DFT results

When CsRbHgTe in F-43m is calculated with DFT-PBEsol (remark: doubtful: two programs disagree under PBEsol), the extinction coefficient κ (λ = 589 nm) is 0.849.
When SnZnSe2 in Pmmn, No. 59 is calculated with DFT (LDA) (remark: doubtful), the extinction coefficient κ (λ = 589 nm) is 2.671.
We ran rVV10 on SnHgSe2 in Pmmn (remark: doubtful) and found that its extinction coefficient κ (λ = 589 nm) is 3.344.